First-principles data

According to one-shot HSE06 on r²SCAN+rVV10 orbitals and geometries, a free-standing (010) film of 6 cation layers cut from polar orthorhombic (Pmn21) HfO2 (indexed on a 3.4 × 5.1 × 3.8 Å cell, with 2 H2O taken up on each face per 26 Å² cell) (remark: not checked against measurements) has an energy measured from the monoclinic (P21/c) bulk and a reservoir of free H2O at 0 K of 175.0 meV per cation and a bulk energy difference ΔE, parent phase minus monoclinic (P21/c) phase of 136.2 meV per cation.

According to PBEsol on r²SCAN+rVV10 geometries, an m-ZrO2 (101) slab in vacuum (P21/c, 8 cation layers) (with 3 H2O taken up on each face per 42 Å² cell) (remark: not checked against measurements) has an energy measured from the monoclinic (P21/c) bulk and a reservoir of free H2O at 0 K of -11.8 meV per cation.